DFT results

DFT-LDA run on GaNiKF6 [P312], FM configuration finished: magnetic moment = 0.22 μ_B/atom
DFT (r2SCAN) run on TiCo3 [Fm-3m] finished: magnetic moment = 1.10 μ_B/atom
DFT (PBEsol) run on V2TaHfO8 [C2/m] finished: magnetic moment = 0.25 μ_B/atom
DFT (PBEsol) run on Ir4FeSr2Ge3 [P-4m2] finished: magnetic moment = 0.32 μ_B/atom
mBEEF run on LaFe2Zn2C [P4/mmm] finished: magnetic moment = 0.65 μ_B/atom
DFT-LDA run on Al5Co4Mn [P4/mmm] finished: magnetic moment = 0.18 μ_B/atom
DFT-LDA run on NiMnSi [P63/mmc], at 1.5 GPa finished: magnetic moment = 0.61 μ_B/atom [experiment: NiMnSi (phase not stated) at ambient pressure: saturation moment per atom = 0.837 μB (4.2 K, at 21.6 kOe)]
DFT-LDA run on RuLaSbO6 [P312] finished: magnetic moment = 0.22 μ_B/atom
PBEsol+U run on MnNaAsO4 [I-4], UUD spin structure finished: magnetic moment = 0.24 μ_B/atom
DFT-LDA run on CuCo4Ti [F-43m] (remark: doubtful) finished: magnetic moment = 0.60 μ_B/atom
DFT (r2SCAN) run on BiCu2SrF8 [P-1] finished: magnetic moment = 0.08 μ_B/atom
OFR2 run on TiOF [P41212] finished: magnetic moment = 0.33 μ_B/atom